{"compound": "(0001) WLa6O12 surface", "space_group": "R-3, #148", "system": "against: Si", "method": "band alignment (HSE06, as a correction to r2SCAN+rVV10)", "electron barrier height Φe from Si at the most stable surface calculated with HSE06 [eV]": 2.50, "HSE06 hole injection barrier from silicon at the most stable surface [eV]": 0.93, "lowest barrier to carrier injection from silicon with the HSE06 hybrid functional [eV]": 0.93}